{"formula": "Na3PuCl8", "sg": "P2", "xc": "r2SCAN+rVV10", "magnetic moment [μ_B/atom]": 0.00}
{"formula": "Ni4PtIn", "sg": "F-43m", "xc": "r2SCAN", "incompressibility [GPa]": 197}
{"formula": "La3InSe2", "sg": "Immm", "xc": "HSE06", "calculated band gap with SOC [eV]": 0.00}
{"formula": "La11Ni4Sn6", "sg": "C2/m", "xc": "r2SCAN", "ω_p [eV]": 1.22, "v_F,rms [×10⁵ m/s]": 1.91, "product of electrical resistivity ρ and carrier mean free path λ [×10⁻¹⁶ Ω m²]": 70.4, "min. plasma freq. [eV]": 0.67, "maximum plasma frequency [eV]": 1.57, "ρλ product along the best axis [×10⁻¹⁶ Ω m²]": 48.8}
{"formula": "FrAmCl6", "sg": "R-3m", "xc": "r2SCAN+rVV10", "calculated band gap [eV]": 0.68}
{"formula": "LiCu2UCl8", "sg": "P-1", "xc": "r2SCAN+U", "hole mass 19° off [11−1] [m_e]": 1.8, "hole mass 4° off [1−11] [m_e]": 5.2}
{"formula": "Ra2CdSb2", "sg": "Ibam", "xc": "r2SCAN+rVV10", "hull distance [meV atom⁻¹]": 0.0, "energy of cohesion [eV per atom]": 3.03, "density [g/cm^3]": 6.69, "formation energy per atom including spin-orbit coupling [eV per atom]": -0.976}
{"formula": "CaMg5Ga2", "sg": "Immm", "xc": "r2SCAN", "density of states at the Fermi level [per eV per atom]": 0.35}
{"formula": "CeTh3Bi4", "sg": "Cmmm", "xc": "r2SCAN+rVV10", "magnitude of m_s(Ce) with SOC [Bohr magnetons]": 1.06, "total spin moment M_spin with spin–orbit coupling (SOC) [μB per formula unit]": 1.19}
{"formula": "MnInVF6", "sg": "C2", "xc": "r2SCAN+U", "density-of-states mass of conduction electrons [m_e]": 17, "conduction band effective density of states N_c at room temperature [per cm³]": 1.7e+21, "spacing of the two lowest conduction bands in the spin channel of the CBM [eV]": 1.57, "energy of the opposite-spin conduction band minimum above the CBM [eV]": 1.28, "effective mass of holes [m_e]": 4.6, "m*_DOS,h [m_e]": 3.8}
{"formula": "ScHfZnIn", "sg": "P4mm", "xc": "r2SCAN", "density of states at the Fermi level [per eV per atom]": 0.46}
{"formula": "PdTe2 (palladium ditelluride)", "sg": "Pa-3", "xc": "r2SCAN", "interband part of Im ε(ω) at a photon energy of 0.5 eV": 77, "interband part of Im ε(ω) at a photon energy of 0.75 eV": 37, "interband part of Im ε(ω) at a photon energy of 1 eV": 26, "interband part of Im ε(ω) at a photon energy of 1.25 eV": 32, "interband part of Im ε(ω) at a photon energy of 1.5 eV": 26, "interband part of Im ε(ω) at a photon energy of 2 eV": 17}